We ran r2SCAN+U on Li2CuO2 [Immm] and found that its n(Cu 3d) per atom summed over filled states is 9.2, its centroid of the occupied Cu 3d PDOS (E_VBM = 0) is -4.00 eV, its n(O 2p) per atom summed over filled states is 5.3 and its centroid of the occupied O 2p PDOS (E_VBM = 0) is -2.93 eV.
When RaSeF [C2/m] is calculated with r2SCAN+rVV10, the n(Se 4p) per atom summed over filled states is 4.8, the centroid of the occupied Se 4p PDOS (E_VBM = 0) is -1.88 eV, the n(F 2p) per atom summed over filled states is 5.8 and the centroid of the occupied F 2p PDOS (E_VBM = 0) is -4.48 eV.
When Ba2Au3Al4Ge [P-4m2] is calculated with r2SCAN, the n(Ba 5p) per atom summed over filled states is 5.9, the centroid of the occupied Ba 5p PDOS (E_F = 0) is -13.33 eV, the n(Au 5d) per atom summed over filled states is 9.6, the centroid of the occupied Au 5d PDOS (E_F = 0) is -5.16 eV, the n(Al 3p) per atom summed over filled states is 2.4 and the centroid of the occupied Al 3p PDOS (E_F = 0) is -2.95 eV.
We ran r2SCAN+rVV10 on Li2PdI6 [P-31m] and found that its n(Pd 4d) per atom summed over filled states is 8.9, its centroid of the occupied Pd 4d PDOS (E_VBM = 0) is -3.58 eV, its n(I 5p) per atom summed over filled states is 5.3 and its centroid of the occupied I 5p PDOS (E_VBM = 0) is -1.66 eV.
We ran r2SCAN on TiTaSi2Sb2 [P4mm] and found that its n(Ti 3d) per atom summed over filled states is 3.1, its centroid of the occupied Ti 3d PDOS (E_F = 0) is -1.76 eV, its n(Ta 5d) per atom summed over filled states is 4.3, its centroid of the occupied Ta 5d PDOS (E_F = 0) is -2.70 eV, its n(Si 3p) per atom summed over filled states is 2.8 and its centroid of the occupied Si 3p PDOS (E_F = 0) is -3.91 eV.
When LiBiPd2O4 [P4/nmm] is calculated with r2SCAN, the n(O 2p) per atom summed over filled states is 5.0 and the centroid of the occupied O 2p PDOS (E_VBM = 0) is -4.13 eV.
We ran r2SCAN on Ti8MoSb2 [Immm] and found that its n(Ti 3d) per atom summed over filled states is 3.0, its centroid of the occupied Ti 3d PDOS (E_F = 0) is -1.43 eV, its n(Mo 4d) per atom summed over filled states is 5.5, its centroid of the occupied Mo 4d PDOS (E_F = 0) is -2.15 eV, its n(Sb 5s) per atom summed over filled states is 1.5 and its centroid of the occupied Sb 5s PDOS (E_F = 0) is -10.75 eV.
When Tl2InPuBr6 [P21/c] is calculated with r2SCAN+U, the n(Pu 6d) per atom summed over filled states is 1.9, the n(Pu 5f) per atom summed over filled states is 5.3, the centroid of the occupied Pu 5f PDOS (E_VBM = 0) is -0.87 eV, the n(Br 4p) per atom summed over filled states is 5.3 and the centroid of the occupied Br 4p PDOS (E_VBM = 0) is -2.30 eV.